Formula & Case & Method & Remark & lg of the uptake rate on TiN(100) relative to that on Si3N4, at 250 °C & lg of the uptake rate on TiN(100) relative to that on Si3N4, at 350 °C \\
\hline
clean TiN(100) versus NH2/NH-terminated amorphous Si3N4 (4.3 and 4.3 nm⁻², respectively) & initial uptake of (2,4-dimethylpentadienyl)(ethylcyclopentadienyl)ruthenium after the inhibitor butanal (100 Pa; a full layer wherever it stays), at 10 Pa precursor & transition-state theory on r²SCAN+rVV10 (no better than guessing on published processes) & this method missed its lab check on sticking probabilities; first steps on ideal surfaces, not a film's selectivity; one patch of a glass that a learned potential made; the slab has a lower form; this approach missed its lab check on selectivity; uptake on Si3N4 may be too low; uptake on TiN(100) may be too low & -45.1 & -38.9 \\